Simulation summary

r2SCAN+U gives CoMn2O4 (Cmcm, no. 63) a formation energy of -1.7 eV/atom.